Simulation summary

We ran DFT (r2SCAN) on MgW3N4 in No. 221 and found that its density is 13.15 g/cm³, its energy above competing phases is 581 meV/atom, its cohesive energy is 5.79 eV/atom and its states at Fermi level is 0.42 per eV per atom.
We ran DFT (r2SCAN) on SrZn5 in No. 191 and found that its density is 6.29 g/cm³, its energy above competing phases is 27 meV/atom, its cohesive energy is 1.75 eV/atom and its states at Fermi level is 0.33 per eV per atom.
We ran r2SCAN+rVV10 on SnSbTe3 in No. 11 and found that its density is 6.40 g/cm³, its energy above competing phases is 8 meV/atom, its cohesive energy is 2.93 eV/atom and its states at Fermi level is 0.47 per eV per atom.
When Co4NiCd5 in No. 123 is calculated with DFT (r2SCAN), the density is 9.19 g/cm³, the energy above competing phases is 294 meV/atom, the cohesive energy is 2.61 eV/atom and the states at Fermi level is 0.41 per eV per atom.
We ran DFT (r2SCAN) on ordered AgIn0.5Al0.5O2 in No. 164 and found that its density is 6.83 g/cm³, its energy above competing phases is 97 meV/atom and its cohesive energy is 4.49 eV/atom.
When FeCo5Ga2 in No. 139 is calculated with DFT (r2SCAN), the density is 8.78 g/cm³, the energy above competing phases is 40 meV/atom, the cohesive energy is 4.38 eV/atom and the states at Fermi level is 0.37 per eV per atom.
When InAl2N3 in Cmc21 is calculated with DFT (r2SCAN), the density is 4.92 g/cm³, the energy above competing phases is 8 meV/atom and the cohesive energy is 5.10 eV/atom.
We ran r2SCAN+rVV10 on BiCuP2Se6 in R-3 and found that its density is 5.33 g/cm³, its energy above competing phases is 5 meV/atom and its cohesive energy is 3.22 eV/atom.
When Rb2Sn2O3 in R-3m is calculated with DFT (r2SCAN), the density is 4.65 g/cm³, the energy above competing phases is -62 meV/atom and the cohesive energy is 3.93 eV/atom.
When SmCu3Fe4O12 in No. 204 is calculated with r2SCAN+U, the density is 6.23 g/cm³ and the energy above competing phases is 28 meV/atom.
When Li3AgGe in No. 160 is calculated with r2SCAN+rVV10, the density is 4.40 g/cm³, the energy above competing phases is 22 meV/atom, the cohesive energy is 2.71 eV/atom and the states at Fermi level is 0.22 per eV per atom.
We ran DFT (r2SCAN) on Mn3Fe20B6 in No. 225 and found that its density is 7.31 g/cm³, its energy above competing phases is 51 meV/atom, its cohesive energy is 4.95 eV/atom and its states at Fermi level is 0.64 per eV per atom.
When Zr2CuGeSi3 in No. 63 is calculated with DFT (r2SCAN), the density is 5.87 g/cm³, the energy above competing phases is 24 meV/atom, the cohesive energy is 5.31 eV/atom and the states at Fermi level is 0.28 per eV per atom.
When Rb2SrSnTe4 in No. 121 is calculated with DFT (r2SCAN), the density is 4.63 g/cm³, the energy above competing phases is 27 meV/atom and the cohesive energy is 3.07 eV/atom.
We ran DFT (r2SCAN) on Sc3TaN4 in No. 166 and found that its density is 6.97 g/cm³, its energy above competing phases is 69 meV/atom, its cohesive energy is 6.86 eV/atom and its states at Fermi level is 0.20 per eV per atom.
When Au3Zn in No. 64 is calculated with DFT (r2SCAN), the density is 16.39 g/cm³, the energy above competing phases is -19 meV/atom, the cohesive energy is 3.08 eV/atom and the states at Fermi level is 0.19 per eV per atom.